1. FK2O2Rh (P-3m1, trigonal): GGA-PBEsol K_0 95 GPa
2. AgK2NaO2 (I4/mmm, tetragonal): PBEsol+D3 electron band mass 0.92 mₑ